With PET-OMat-S (machine-learned potential), we obtain for Ga substituting for Zn in NbIrZn (space group P-62m) (1 in 9) a substitutional energy of -0.51 eV.
With HSE06, we obtain for La replacing Ca (LaCa) in Ba<sub>2</sub>CaMg<sub>3</sub> (space group P4/mmm) (substituted fraction x = 1/4) a substitutional energy of -0.20 eV.